First-principles data

RbCrS2O8 in P-3
functional: DFT-PBEsol
largest spin moment on one atom: 2.499 μB

MnSn4Te5 in I4
functional: DFT-HSE06
largest spin moment on one atom: 4.515 μB